Crystal & Symmetry & System & observed & Method & Remark & Result \\
\hline
W4S2TeSe5 & Cm & - & - & rVV10 & doubtful: it relaxed to a cell whose proportions differ from the given one's by over 8% & volume 21.3 Å³ per atom \\
rhombohedral Cd$_{3}$MgSeTe$_{3}$ & R3m & - & - & HSE06 & - & energy of formation -0.77 eV per atom \\
Bi2STeBr2 & P3m1 & on the lattice of Bi2STeCl2 & - & DD-RSH-CAM & - & calculated smallest direct gap 1.774 eV \\
hexagonal niobium aluminum nitride Nb$_{2}$AlN & P6$_{3}$/mmc & - & - & r2SCAN-L & - & density of states within about 0.2 eV of the Fermi level 0.282 states/eV per atom \\
hexagonal molybdenum tin nitride Mo$_{2}$SnN & P6$_{3}$/mmc & - & - & PBEsol & doubtful & resistivity from phonons at 300 K (in the basal plane) 100.2 μΩ cm; resistivity from phonons at 300 K (along c) 100.1 μΩ cm; electron-phonon coupling constant λ 1.733; electrons' mean free path at 300 K 1.277 nm \\
Mo2Si3C5 & R3m & - & - & r²SCAN & without LO-TO splitting & top optical phonon 846 cm⁻¹ \\
LaMg2Si2 & I4/mmm & - & - & r²SCAN & - & density 3.746 g/cm³; mean distance to the nearest neighbour 2.718 Å; lattice constant a 4.339 Å; lattice constant c 11.47 Å; mean distance from the La site to its 16 nearest neighbours 3.447 Å \\
hexagonal perovskite BaNiO3 & - & -2% uniaxial strain along [0001] & - & PBEsol & without LO-TO splitting & top optical phonon 661 cm⁻¹ \\
tetragonal Sr$_{2}$SiO$_{4}$ & I4/mmm & - & Sr2SiO4 (phase not stated): refractive index = 1.756 (at 589 nm, greatest principal value) & AM05 & - & lowest optical phonon at the zone centre (negative if imaginary) 144.0 cm⁻¹; mean electronic relative permittivity 3.816; long-wavelength refractive index (mean over directions) 1.953; birefringence (extraordinary less ordinary index) -0.015 \\
orthorhombic HgCdSeTe & Pmm2 & - & - & r²SCAN & without LO-TO splitting & top optical phonon 168 cm⁻¹ \\
orthorhombic intermetallic Cu$_{3}$Ni$_{3}$Sn$_{2}$ & Fmmm & -1.5% biaxial strain in the (100) plane & - & HISS+SOC & - & calculated band gap 0.00 eV \\
monoclinic Cu$_{4}$Na$_{2}$K$_{2}$TeSe$_{3}$ & Cm & - & - & PBEsol & - & transverse speed of sound in a polycrystal 2.231 km/s; elastic Debye temperature 261.2 K \\
monoclinic Mg$_{3}$GeC$_{2}$N$_{6}$ & C2/m & - & - & PBEsol & doubtful: it relaxed to a cell whose proportions differ from the given one's by over 8% & longitudinal speed of sound in a polycrystal 6.121 km/s; transverse speed of sound in a polycrystal 2.784 km/s; elastic Debye temperature 411.9 K \\
orthorhombic calcium sulfide CaS$_{2}$ & Immm & - & - & r²SCAN & - & volume 23.5 Å³ per atom \\
CsKSbF6 & P3m1 & - & - & r²SCAN & without LO-TO splitting & top optical phonon 506 cm⁻¹ \\
LaHfN2 & R-3m & - & - & WC & - & density of states within about 0.2 eV of the Fermi level 0.278 states/eV per atom; mean Fermi velocity 6.904 10⁵ m/s \\